Q: What does r²SCAN+rVV10 give for the etch step (*O)SiF3 + HF(g) → *OH + SiF4(g) (HF breaking the last Si-O back bond) on low-cristobalite SiO₂(101) carrying 4.9 single silanol (≡Si–OH) sites per nm² (periodic slab with a lateral area of 1.63 nm²) (remark: charges from the smooth valence density)?
A: The AIM atomic charge of the reacting O at the TS geometry is -1.56 e, the AIM atomic charge of the reacting Si at the TS geometry is 3.29 e, the AIM atomic charge of the reacting F at the TS geometry is -0.79 e and the AIM atomic charge of the reacting H at the TS geometry is 0.70 e.

Q: What does HSE06 ΔSCF on r²SCAN geometries give for an O atom (neighbours Ga at 1.82 Å (which has 4 O), Ga at 1.89 Å (3 O), In at 2.06 Å (5 O); 3.01 Å from the defect) at an O vacancy (charge 0; the missing O was bonded to 2 In, 1 Ga and 1 Zn; nearest metals Ga at 1.4 Å, Zn at 1.6 Å, In at 2.5 Å, In at 2.9 Å and Ga at 3.1 Å) in amorphous InGaZnO4 of low density (5.53 g/cm³) (remark: not checked against measurements; a learned potential made the glass)?
A: The O 1s core-level binding energy shift relative to the O average in the defect-free film is 0.55 eV.